DFT results

1. PbMg₃Cd₄Zn₈Se₁₆ (P4̄m2, tetragonal): HSEsol E_form -0.86 eV/atom
2. calcium tin nitride (CaSnN₂) (R3̄m, rhombohedral): DFT-r2SCAN B0 158 GPa
3. barium gold iodide (Ba₂AuI₃) (P2₁/m, monoclinic), (101) facet: r2SCAN+rVV10 surface energy σ 0.33 J m-2
4. CaCo3 (Cmcm): DFT-r2SCAN (remark: the magnetic order is undecided) net magnetization 0.00 μ_B/atom
5. Ni8Pt8B (I4/mmm), (111) surface, slab: large: learned potential, on a structure that it relaxed and DFT didn't ML-potential ΔE_ads(H₂O) on the ML-relaxed, not DFT-relaxed, structure -0.77 eV, ML-potential ΔE_ads(NH₃) on the ML-relaxed, not DFT-relaxed, structure -1.63 eV, E_ads(H₂O) − E_ads(NH₃) (MLIP energies, MLIP-relaxed geometry, no DFT relaxation) 0.86 eV
6. CuGeSbTe (P4̄2₁m, tetragonal): r2SCAN+rVV10 density 5.95 g/cc, formation energy ΔEcp relative to the most competing phases 51 meV atom⁻¹, cohesive energy 3.38 eV/atom, electronic density of states at the Fermi level N(EF) 0.07 per eV per atom
7. magnesium molybdenum oxide (Mg₂MoO₅) (C2/m, monoclinic): DFT-r2SCAN density 3.33 g/cc, formation energy ΔEcp relative to the most competing phases 61 meV atom⁻¹, cohesive energy 5.46 eV/atom
8. K2PdSnS4 (I4/mcm), (110) surface: r2SCAN+rVV10 (remark: may be polar) surface energy σ 0.98 J m-2